Simulation summary

1. the gas-phase dissociative ionization e⁻ + HfCpH2 → HfH2⁺ + Cp + 2 e⁻: ωB97M-V//ωB97X-D3(BJ) (remark: not checked against measurements) thermochemical threshold energy at 0 K 11.83 eV
2. the gas-phase ion-pair formation e⁻ + SiFI → SiF⁺ + I⁻ + e⁻: B2GP-PLYP-D3(BJ)//ωB97X-D3(BJ) (remark: not checked against measurements) thermochemical threshold energy at 0 K 7.49 eV
3. electron-induced dipolar dissociation of gaseous LaO(OH) into O⁻ and La(OH)⁺: ωB97M-V//ωB97X-D3(BJ) (remark: not checked against measurements) thermochemical threshold energy at 0 K 10.99 eV
4. gas-phase dissociative electron attachment e⁻ + Mo(C4H6)(CO) → Mo(CO)⁻ + 1,3-C4H6, ligand: butadiene: ωB97M-V//ωB97X-D3(BJ) (remark: not checked against measurements; a ground state's spin is unsure; spin-contaminated) thermochemical threshold energy at 0 K 1.96 eV
5. gas-phase dissociative electron attachment e⁻ + HfCp2H → HfCp2 + H⁻: ωB97M-V//ωB97X-D3(BJ) (remark: not checked against measurements; a ground state's spin is unsure) thermochemical threshold energy at 0 K 2.69 eV
6. the gas-phase dissociative ionization e⁻ + BMe3(OH2) → BMe3 + H2O⁺ + 2 e⁻: CCSD(T)//ωB97X-D3(BJ) (remark: not checked against measurements) thermochemical threshold energy at 0 K 12.60 eV
7. reaction WO2(NH2)2(g) + e⁻ → WO2(NH2)⁻(g) + NH2(g): ωB97M-V//ωB97X-D3(BJ) (remark: not checked against measurements) thermochemical threshold energy at 0 K 2.41 eV
8. neutral loss of SiH3 on electron ionization of gaseous BH2(SiH3) (products: BH2⁺ + SiH3 + 2 e⁻): r²SCAN-D4//ωB97X-D3(BJ) (remark: not checked against measurements) thermochemical threshold energy at 0 K 11.95 eV
9. gas-phase dissociative electron attachment e⁻ + Sn(allyl)Me3 → SnMe3⁻ + allyl: PBE0-D3(BJ)//ωB97X-D3(BJ) (remark: not checked against measurements) thermochemical threshold energy at 0 K 0.75 eV
10. I atom elimination from GeClI upon gas-phase electron capture to leave the GeCl⁻ anion: ωB97M-V//ωB97X-D3(BJ) (remark: not checked against measurements) thermochemical threshold energy at 0 K 1.42 eV
11. gas-phase ion-pair formation e⁻ + InMe2(dmp) → InMe2⁻ + dmp⁺ (rearranged) + e⁻, dmp: 3-dimethylaminopropyl: r²SCAN-D4//ωB97X-D3(BJ) (remark: not checked against measurements) thermochemical threshold energy at 0 K 6.90 eV
12. gas-phase EI fragmentation TiCl2(NH2) + e⁻ → [TiCl(NH2)]⁺ + Cl + 2e⁻: r²SCAN-D4//ωB97X-D3(BJ) (remark: not checked against measurements) thermochemical threshold energy at 0 K 12.08 eV
13. the gas-phase ion-pair formation e⁻ + As(CF3)2 → As(CF3)⁺ (rearranged) + CF3⁻ + e⁻: PBE0-D3(BJ)//ωB97X-D3(BJ) (remark: not checked against measurements) thermochemical threshold energy at 0 K 9.51 eV
14. the gas-phase dissociative ionization e⁻ + Ru(C2H4)(CO) → Ru(CO)⁺ + C2H4 + 2 e⁻: CCSD(T)//ωB97X-D3(BJ) (remark: not checked against measurements; some of this molecule's thresholds have a large triples correction; a ground state's spin is unsure) thermochemical threshold energy at 0 K 9.17 eV
15. gas-phase dissociative ionization e⁻ + As(tBu)Cl2 → AsCl2⁺ + tBu + 2 e⁻: r²SCAN-D4//ωB97X-D3(BJ) (remark: not checked against measurements) thermochemical threshold energy at 0 K 10.84 eV
16. gas-phase dissociative ionization e⁻ + SiH2(nBu) → SiH2 + nBu⁺ (rearranged) + 2 e⁻: CCSD(T)//ωB97X-D3(BJ) (remark: not checked against measurements) thermochemical threshold energy at 0 K 9.73 eV